CoRu3Cu2Al6 [I4mm] by DFT-PBEsol (remark: doubtful) => excess enthalpy over a mechanical mixture of P4/mmm Ru2CuAl3 and P4/mmm Co2CuAl3 11.01 meV/atom